Q: What does r²SCAN give for substitutional gallium on the silicon site in CoPdSi in P4/nmm, no. 129 (1 in 8)?
A: The DOS within ~0.4 eV of EF is 0.518 states/eV per atom and the largest atomic spin magnetic moment is 1.379 μB.

Task: estimate the PBEsol result for the eta-trimanganese dinitride (101) surface in I4/mmm, no. 139 (10.9 Å film) (remark: not the ground state; doubtful: the cells may be in different spin or electronic states, so their differences needn't come from the stated change).
Answer: γ_surf 1.70 J m⁻²

Q: What does PBEsol give for the V2CS (11-20) surface in R-3m, no. 166 (6.1 Å film)?
A: The WF is 4.26 eV.

Q: What does r2SCAN+rVV10 give for the MnBiO4 (110) surface in I4_1/amd, no. 141 (10.2 Å film)?
A: The γ_surf is 0.68 J m⁻².

Q: What does DD-r2SCANH give for RbTl3Ta2S2Br10 in Pmm2, no. 25?
A: The theoretical electronic band gap is 3.28 eV.

Task: estimate the vdW-DF-C09 result for a (100) slab of ordered Ba0.5Sr0.5Au2 (about 7 Å thick ({11-20} on the underlying hexagonal axes), with Cu for the outermost Au).
Answer: DOS within ~0.2 eV of EF 0.378 states/eV per atom

Task: estimate the r²SCAN result for substitutional hafnium on the tin site in Ti3Sn in Pm-3m, no. 221 (1 in 8).
Answer: energy of substitution 1.52 eV

Task: estimate the r2SCAN+SOC result for substitutional antimony on the silicon site (next to 3 Co, 5 Sc and 1 Si) in Sc3Co2Si3 in Cmcm, no. 63 (1 in 18) (remark: doubtful: it includes the strain energy of another functional's geometry).
Answer: energy of substitution 0.87 eV

Task: estimate the HSE06 result for B substituting for C in TiTa2C2 in C2/c (1 in 12).
Answer: energy of substitution 0.68 eV

Task: estimate the HSE06 result for a neutral In vacancy in Ba2In2O5 in C2/c (36-atom cell, from the pure elements) (remark: doubtful: it includes the strain energy of another functional's geometry).
Answer: E_f 6.93 eV

Q: What does PBEsol give for Co6Ga5Ge in Cmmm, no. 65?
A: The magnetization M is 0.17 Bohr magnetons per atom.

Q: What does r²SCAN give for a sheet of ZrSeTe in C2/m (2 layers) (remark: doubtful: the gap is so narrow that the bands may be crossed or inverted)?
A: The theoretical smallest valence-to-conduction band gap at the same k-point is 0.253 eV.

Q: What does HSE06 give for a neutral bismuth vacancy in Cs2BiCl5 in I4mm, no. 107 (32-atom cell, from the pure elements)?
A: The E_f is 5.41 eV.

Q: What does r2SCAN+D3(BJ)-ATM give for the Ag2GeSbS4 (010) surface in Pmn2_1, no. 31 (12.0 Å film)?
A: The DOS within ~0.2 eV of EF is 0.132 states/eV per atom.

Q: What does r²SCAN give for a neutral zirconium vacancy (site 2 of 4) in Hf4Zr4CN7 in Cm, no. 8 (48-atom cell)?
A: The average nearest-neighbor outward relaxation at the defect site is 0.073 Å and the displacement d_max of the most displaced host atom is 0.111 Å.

Task: estimate the HSE06 result for SrPt4Ga2 in P42/mnm.
Answer: DOS within ~0.4 eV of EF 0.313 states/eV per atom